First-principles data

Q: What does LAK on r2SCAN geometries give for an O atom (bonded to 2 Ga and 1 Zn; 3.98 Å from the defect) at an O vacancy (charge 0; the missing O was bonded to 2 In and 1 Ga; nearest metals In at 1.5 Å, Ga at 1.7 Å, In at 2.5 Å, Zn at 3.2 Å and In at 3.5 Å) in amorphous InGaZnO4 of low density (5.53 g/cm³) (remark: such values missed their lab check; a learned potential made the glass)?
A: The ¹⁷O C_Q is 4.47 MHz.